formula	system	method	remark	result
Si(110) at 1 ML H coverage (one H on every top-layer Si)	reaction Si2H6 → SiH2(SiH3)* + H* (opening one of the surface's Si-Si bonds), 1.25 nm² periodic slab model	r2SCAN+rVV10	this method missed its lab check on barriers	transition-state energy relative to the adsorbed state 2.51 eV; TS energy relative to separated reactants 2.28 eV
a-SiO$_2$ with 4.1 OH/nm²	reaction O-H* + (O)2InMe* → (O)3In* + CH4 (later ligand exchange; following O-H* + InMe3 → O-InMe2* + CH4 and then O-H* + O-InMe2* → (O)2InMe* + CH4; the grafted In is bonded to two O of the surface), 1.45 nm² simulation cell	RPBE//r2SCAN+rVV10	r2SCAN+rVV10 missed its lab check on barriers; may be largely strain; one patch of a glass that a learned potential made	forward barrier from the beginning of the reaction path 1.48 eV; energetic span of the reaction path, desorption included (largest rise from any state to a later one) 1.72 eV